First-principles data

1. La2OsAgC (P4/mmm): r2SCAN electric field gradient V$_{zz}$ at Os -91.4 ×10²¹ V/m², electric field gradient asymmetry η at the osmium nucleus 0.00
2. CaBiF6 (R-3): HSE06 largest unsigned sphere-projected magnetic moment among bismuth sites 0.16 μB, largest unsigned sphere-projected magnetic moment among fluorine sites 0.12 μB
3. tetragonal Cu$_2$HgSiSe$_4$ (I$\bar{4}$2m), mobile holes (h⁺): HSE06 + spin-orbit coupling S at carrier concentration 1e+18 cm⁻³ and T = 900 K 606 uV/K, S at carrier concentration 1e+19 cm⁻³ and T = 900 K 507 uV/K, S at carrier concentration 1e+20 cm⁻³ and T = 900 K 317 uV/K, S at carrier concentration 1e+21 cm⁻³ and T = 900 K 158 uV/K
4. triclinic KF$_5$ (P$\bar{1}$): r2SCAN computed energy band gap 2.68 eV
5. bcc Na: LAK incompressibility 8 GPa [measured: bulk modulus = 6.8 GPa (isothermal)]
6. triclinic Li$_3$Cr$_2$O$_5$ (P$\bar{1}$): r²SCAN+U computed direct band gap 0.56 eV
7. tetragonal ZrIr$_2$Zn (P4/mmm): r2SCAN electric field gradient V$_{zz}$ at Ir 22.7 ×10²¹ V/m², electric field gradient asymmetry η at the iridium nucleus 0.18
8. WMoMn2P4 (P-6m2): r²SCAN + spin-orbit coupling m$_L$(Mn) with spins along the c direction 0.066 μB, Mn orbital moment for magnetization along the a axis 0.032 μB
9. anatase TiO$_2$, fluorine substituting for oxygen (FO): HSE06 (remark: further charges may be stable) charge-state transition level (+1/0) referenced to the VBM 3.67 eV
10. trigonal Ti$_3$PoCl$_7$ (P3m1): r²SCAN+U+rVV10 shifted to the HSE06 gap n(0) 2.16, optical permittivity ε$_{opt}$ 4.65, refractive index at a wavelength of 589 nm 2.48, zero-frequency electronic birefringence Δn(0) 0.126, birefringence Δn at 589 nm 0.402, absorption threshold for vertical transitions at α = 1 μm⁻¹ 2.25 eV
11. Pt2FeAl (P4/mmm): r²SCAN + spin-orbit coupling m$_L$(Pt) with spins along the c direction 0.041 μB, m$_L$(Fe) with spins along the c direction 0.089 μB, Pt orbital moment for magnetization along the a axis 0.038 μB, Fe orbital moment for magnetization along the a axis 0.048 μB
12. tetragonal V$_5$Cr$_4$Fe (P4/mmm): r2SCAN spin-wave stiffness 2350 meV Å², exchange stiffness 19 pJ/m